According to HSE06, a (001)-oriented slab of Ag4 Cu1 (~11 Å slab cut parallel to {103} of the tetragonal parent structure, with Au occupying the outermost Ag sites) (remark: doubtful) has an electron work function of 4.71 eV.

According to HSE06, a (100) slab of tetragonal Mg1 Ni2 Si2 (I4/mmm) (slab thickness = 9.5 Å) has an electron work function of 4.58 eV.